DFT results

r²SCAN on HSE06 geometries predicts that Ti_Hf-V_Si in hafnon (HfSiO4) (charge -3, spin 1/2, about Cs symmetry, nucleus: Hf with 8 O at 1.97 to 2.40 Å, 2.12 Å from the atom with the most spin) (remark: the isotropic part lacks core polarization) has an isotropic hyperfine coupling constant of ¹⁷⁷Hf of -0.32 MHz and a ¹⁷⁷Hf anisotropic hyperfine parameter b (A∥ = a + 2b) of 1.39 MHz. transition-state theory on rev-vdW-DF2//r²SCAN+rVV10 gives the reaction N-TiBr3* + NH3 → N-TiBr2(NH2)* + HBr (co-reactant's ligand exchange; following N-H* + TiBr4 → N-TiBr3* + HBr; the grafted Ti is bonded to one N and two NH of the surface) on TiN(111) with a full monolayer of NH in the next-layer N positions (surface cell area 0.93 nm²) (remark: r2SCAN+rVV10 missed its lab check on barriers; a higher saddle may lie on the way; a lower path may exist; the products lie above the transition state) a log10 k_ads→TS (k in s⁻¹) at 300 °C of -1.0 and a log10 k_ads→TS (k in s⁻¹) at 400 °C of 1.0. LAK on r²SCAN geometries gives interstitial H (charge 0; as a hydroxyl; nearest metals Ga at 2.4 Å, Zn at 2.6 Å, In at 2.7 Å, Ga at 3.2 Å and Zn at 3.2 Å) in low-density a-InGaZnO4 model with ρ = 4.75 g·cm⁻³ (remark: not checked against measurements; a learned potential made the glass; it may ionize in a larger cell) an RMS field spread σB of the whole In, Ga and H EPR hyperfine pattern about its center of gravity of 604.3 mT, a square root of the second central moment of the full EPR spectrum due to In, Ga and H hyperfine interactions without the nucleus contributing most of 29.0 mT and a spin participation ratio (as a fraction of a cell of about 170 atoms) of 0.026. RPBE//rev-vdW-DF2 gives SiCl4(ads) → SiCl3(ads) + Cl(ads) on Me-amd-precovered (1.9 nm⁻²) Ni/Si-terminated NiSi(111) (1.54 nm² cell, Me-amd: N,N'-dimethylacetamidinate) (remark: the search may have missed a lower arrangement of the layer; the saddle is mainly another motion than the bond's breaking; the reactant is unbound in this method, so this means little) an activation energy from the adsorbed reactant of 0.70 eV. DFT-PBEsol gives perovskite SrZrO3 with 2 Nd for Sr and 1 Sr vacancy in 8 formula units (lowest arrangement found, stress-free, space group Pm) (remark: not checked against measurements) a lowest Γ-point optical phonon frequency (39-atom cell, no LO-TO splitting) of 62 cm-1 and a highest long-wavelength optical phonon frequency (39-atom cell, no longitudinal-transverse splitting) of 781 cm-1. r²SCAN ΔSCF on HSE06 geometries gives a Si atom (bonded to 1 H at 1.48 Å, 2 Si at 2.32 to 2.33 Å and 1 Ge at 2.38 Å; bonded to the added H; 1.6 Å into the Si0.75Ge0.25 from the Si0.75Ge0.25/SiO2 interface at the channel's upper face) at a Si vacancy with added 3 H (charge 0; spin moment 1 μB; 2.9 Å into the Si0.75Ge0.25 from the Si0.75Ge0.25/SiO2 interface at the channel's upper face) in a stack of HfO2/SiO2 dielectric stack on the (001) surface of Si0.75Ge0.25 constrained in plane to the Si lattice constant (remark: atoms' shifts narrowly missed their lab check; one small model of the interface; the alloy is an ordered stand-in; the mean of any spin-split line; the frozen core made Si's shifts 12% too large in test molecules) a Si 2p core-level shift relative to the mean binding energy inside defect-free Si0.75Ge0.25 of -0.09 eV. DFT (r2SCAN) predicts that an I_i center in cubic RuAl (Pm-3m, #221) (another low site, I takes a site of Al and pushes that atom out, I next to 7 Ru and 5 Al, host Al/Ru displaced off the lattice sites, 0.13 Å from the nearest ideal Al site) has a net Bader charge of iodine of -0.02 e and a QTAIM atomic basin volume of I of 16.9 Å3. optB88-vdW//rev-vdW-DF2 predicts that C2H5 adsorbed on a (110) molybdenum surface already carrying 2.3 acetylacetonate groups per square nanometer (1.75 nm² cell, acac: acetylacetonate) (remark: the same calculation in rev-vdW-DF2 missed its lab check on clean surfaces; the layer has a lower arrangement that the search missed; the clean surface's cell may differ in width) has a coverage-induced change in adsorption energy from the clean surface (positive if weaker) of 0.38 eV.